Simulation summary

Compound	Case	Functional	Remark	Change in transition-state energy from the clean surface, with both energies relative to the gas [eV]
surface reaction Al(CH3)2Cl_ad → Al(CH3)2_ad + Cl_ad on Al-terminated RuAl(100) in the presence of 13.0 coadsorbed F per nm²	1.07 nm² cell	rev-vdW-DF2	this method missed its lab check on clean surfaces' barriers; the layer rearranges into a higher form than its reference, and a lower one may exist; it binds differently on the clean surface	0.13
elementary step CH3CH(CH3)OH* → CH3CH(CH3)O* + H* on Cl-covered Mo(110) with 8.0 preadsorbed Cl atoms per nm²	1.12 nm² cell	RPBE//rev-vdW-DF2	-	1.42
N2H4* → NH2NH* + H* on Ru(0001) precovered with 1.3 hfac nm⁻²	1.59 nm² cell, hfac: hexafluoroacetylacetonate	rev-vdW-DF2	this method missed its lab check on clean surfaces' barriers; the clean surface's cell may differ in width	-0.42
the reaction Ir(hfac)(CO)2* → Ir(CF3C(O)CC(CF3)O)(CO)2* + H* on Ir(211) precovered with 7.7 NH per nm²	1.82 nm² cell, hfac: hexafluoroacetylacetonate	RPBE//rev-vdW-DF2	the barrier may be far too high, as the path may not begin at the reactant's lowest pose; it binds differently on the clean surface	3.13
reaction NiCp(NO)* → Ni(cyclo[CCHCHCHCH])(NO)* + H* on Si-terminated NiSi2(111) precovered with 2.6 N(CH3)2 per nm²	1.15 nm² cell	RPBE//rev-vdW-DF2	the barrier may be too low, as DFT didn't follow the whole path; it binds differently on the clean surface	1.26
CH3CH2OH* dissociation into CH2CH2OH* + H* on the Rh(111) surface at an acac coverage of 1.9 nm⁻²	1.57 nm² cell, acac: acetylacetonate	optB88-vdW//rev-vdW-DF2	the same calculation in rev-vdW-DF2 missed its lab check on clean surfaces' barriers; the clean surface's cell may differ in width	-0.11
reaction Cu(P(CH3)3)(Cp)* → Cu(P(CH3)3)* + (Cp)* on Al-terminated θ-CuAl2(001) precovered with 6.0 C2H5 per nm²	1.83 nm² cell	r2SCAN+rVV10//rev-vdW-DF2	the same calculation in rev-vdW-DF2 missed its lab check on clean surfaces' barriers; the saddle has no imaginary mode on a rigid slab; the surface itself rearranges; the layer rearranges into a higher form than its reference, and a lower one may exist; the search may have missed a lower arrangement of the layer; getting through the layer probably has a higher barrier; it binds differently on the clean surface	2.78
the reaction Si2H6* → SiH3SiH2* + H* on Si-terminated NbSi2(10-12) precovered with 7.8 CH3 per nm²	1.53 nm² cell	r2SCAN+rVV10//rev-vdW-DF2	the same calculation in rev-vdW-DF2 missed its lab check on clean surfaces' barriers; the surface itself rearranges; the layer rearranges into a higher form than its reference, and a lower one may exist; may include a further rebuilding of the surface; only an estimate, as no saddle converged; it binds differently on the clean surface	0.80